Calculated properties

crystal  method  remark  result  measured
tetragonal MoB (001)/tetragonal SnF4 (001) interface  r2SCAN+rVV10  this method failed a lab check: work of separation  work of separation 0.816 J/m^2  -
cubic ZnS (111)B covered by hexagonal Ti (0001), coincidence cell 3  r2SCAN+rVV10 with HSE06 band edges  this method failed a lab check: a barrier's change between two metals on one substrate  n-type barrier height 1.28 eV; p-type barrier height 2.13 eV  Ti on ZnS: Schottky barrier for electrons 1.1 eV (298 K, vacuum-cleaved surface, photoresponse)
HgxCd1−xTe (x = 0.6875)/Hg0.375Cd0.625S0.0625Te0.9375, strained to CdTe (001)  HSE06 + spin-orbit coupling  -  conduction band lineup (Hg0.375Cd0.625S0.0625Te0.9375 measured from Hg0.6875Cd0.3125Te) 0.291 eV; valence band lineup (Hg0.6875Cd0.3125Te measured from Hg0.375Cd0.625S0.0625Te0.9375) 0.147 eV; computed energy gap of Hg0.6875Cd0.3125Te 0.105 eV; computed energy gap of Hg0.375Cd0.625S0.0625Te0.9375 0.543 eV  -
NaSbO3/AgTaxNb1−xO3 (x = 0.5), strained to LSAT (001)  a dielectric-dependent hybrid + spin-orbit coupling  this method failed a lab check: barrier for electrons  conduction band lineup (AgTa0.5Nb0.5O3 measured from NaSbO3) 0.612 eV  -